An added Mg atom (bonded to 5 O at 1.92 to 2.38 Å; 3.2 Å into the monoclinic HfO2(010) from the electrode's outer plane) at Mg on Hf's site (3.2 Å into the monoclinic HfO2(010) from the electrode's outer plane) in a stack of m-phase HfO2(010) film between TiN(001) contacts was studied in PBEsol ΔSCF on r2SCAN geometries (remark: atoms' shifts narrowly missed their lab check; one small model of the interface; the stack has a lower, rebuilt form; the oxide's binding energies are probably too high), where its Mg 2p BE (vs. EF, calibrated to one measured line) equals 50.28 eV.